compound, symmetry, case, method, result
rhombohedral AlPtSr₂, R3m, -, HSE06 hybrid DFT, bulk elastic modulus 25 GPa
tetragonal Co₂FeNNi, P4/mmm, -, rVV10, density of states N(E) averaged over approximately E_F ± 0.2 eV 0.991 states/eV per atom; degree of spin polarisation around E_F -60.00 %; largest atomic spin magnetic moment 2.516 μ_B
monoclinic Cu₂SSc₂Te₃, C2, +1% isotropic strain within the (100) plane, r2SCAN meta-GGA, distance from S to its farthest first-shell neighbor 2.438 Å; lattice strain Δd/d_0 of the (100) planes -0.783 %
monoclinic AuBrClINa₄, P2/m, uniaxial strain ∥ [001]: +1.6%, DFT (PBEsol), volume per atom 26.8 A^3/atom
tetragonal BaN₂Sn, I4̄2d, -, mBJ, electron effective mass 0.40 m_e
trigonal C₄Mo₂SiTa, P3m1, -, DFT (PBEsol), ΔE_f 0.13 eV/atom
rhombohedral CMgN₂, R3̄m, "[112̄0], [11̄00] shear strain component = +2.25%", DFT-LDA, "mean high-frequency relative permittivity 3.363; n_avg (long-wavelength limit, mean over directions) 1.834"
AgHg2BSe4, I-4, +1.6% biaxial strain in the (001) plane, MACE-MPA-0 (machine-learned potential), strain-induced change in total energy 1.555 meV/atom; mean in-plane stress (negative in compression) 0.605 GPa
tetragonal CaCuGe₂Pd, I4̄m2, -, DFT (PBEsol), ΔE_f -0.57 eV/atom
LaGaSe2, P21, at 1 GPa, PET-OMAD-S (machine-learned potential), volume per atom 23.7 A^3/atom
K3RbSeTe, R3m, -, DFT-LDA, electron effective mass 0.28 m_e
trigonal STi₂, P3̄m1, same cell size and shape as Hf₂S, r2SCAN meta-GGA, mean nearest-neighbour (NN) spacing 2.591 Å; average of the 3 shortest interatomic distances from the Ti site 2.591 Å
tetragonal GeMgSe₄Zn, I4̄, -, GW (G₀W₀@HSE06), calculated energy gap 3.04 eV
GdTeSe2O, P4/nmm, -, r2SCAN meta-GGA, minimum optical phonon frequency ω_min at the Γ point (imaginary modes negative) 37.50 cm^-1
HfNF, R-3m, -, r²SCAN+rVV10+SOC, electron effective mass 0.95 m_e
tetragonal CsHgNaS₂, I4̄m2, -, TPSS, ΔE_f -0.82 eV/atom